compound, symmetry, method, remark, highest optical phonon frequency at Γ [cm⁻¹]
LiNbMoO6, R3, GGA-PBE, without LO-TO splitting, 920